{"compound": "InAlPSb", "space_group": "Pmm2", "system": "neutral antimony antisite on the aluminum site, simulation box of 32 atoms", "method": "GGA-PBE", "mean outward shift of the defect site's first shell of neighbours [Å]": 0.227, "largest shift of a host atom [Å]": 0.434}
{"compound": "wurtzite ZnTe", "system": "neutral zinc vacancy, simulation box of 36 atoms", "method": "GGA-PBE", "mean outward shift of the defect site's first shell of neighbours [Å]": -0.150, "largest shift of a host atom [Å]": 0.209}
{"compound": "kesterite Cu2ZnSnS4", "system": "neutral copper antisite on the zinc site, simulation box of 32 atoms", "method": "r²SCAN", "mean outward shift of the defect site's first shell of neighbours [Å]": -0.043, "largest shift of a host atom [Å]": 0.047}
{"compound": "FeCoB2", "space_group": "Pmn21", "system": "neutral Fe vacancy, 32-atom cell", "method": "GGA-PBEsol", "mean outward shift of the defect site's first shell of neighbours [Å]": -0.028, "largest shift of a host atom [Å]": 0.096}
{"compound": "rock-salt ScN", "space_group": "Fm-3m", "system": "neutral N vacancy, 32-atom cell", "method": "GGA-PBE", "mean outward shift of the defect site's first shell of neighbours [Å]": 0.075, "largest shift of a host atom [Å]": 0.075}
{"compound": "ordered Sc0.6Al0.4N", "space_group": "R-3m", "system": "neutral aluminum vacancy, simulation box of 40 atoms", "method": "GGA-PBE", "mean outward shift of the defect site's first shell of neighbours [Å]": 0.115, "largest shift of a host atom [Å]": 0.117}
{"compound": "TaNbC", "space_group": "P3m1", "system": "neutral niobium vacancy, simulation box of 27 atoms", "method": "GGA-PBE", "mean outward shift of the defect site's first shell of neighbours [Å]": 0.082, "largest shift of a host atom [Å]": 0.082}
{"compound": "ThAu2Al2", "space_group": "P4/nmm", "system": "neutral thorium vacancy, simulation box of 30 atoms", "method": "r²SCAN", "mean outward shift of the defect site's first shell of neighbours [Å]": -0.003, "largest shift of a host atom [Å]": 0.106}
{"compound": "HfZr2N3", "space_group": "P2/m", "system": "neutral zirconium vacancy (site 2 of 3), simulation box of 24 atoms", "method": "GGA-PBE", "mean outward shift of the defect site's first shell of neighbours [Å]": 0.083, "largest shift of a host atom [Å]": 0.086}
{"compound": "Cu2GaInO4", "space_group": "P-3m1", "system": "neutral gallium antisite on the copper site, simulation box of 32 atoms", "method": "GGA-PBEsol", "mean outward shift of the defect site's first shell of neighbours [Å]": 0.032, "largest shift of a host atom [Å]": 0.117}
{"compound": "Nb2W2S5Se3", "space_group": "P3m1", "system": "neutral sulfur antisite on the tungsten site (next to 3 S and 3 Se), simulation box of 36 atoms", "method": "PBE+D3(BJ)", "mean outward shift of the defect site's first shell of neighbours [Å]": 0.132, "largest shift of a host atom [Å]": 0.189}
{"compound": "Li2TaNbO6", "space_group": "R3", "system": "neutral Nb-on-Li antisite (site 1 of 2), 40-atom cell", "method": "GGA-PBE", "mean outward shift of the defect site's first shell of neighbours [Å]": -0.007, "largest shift of a host atom [Å]": 0.125}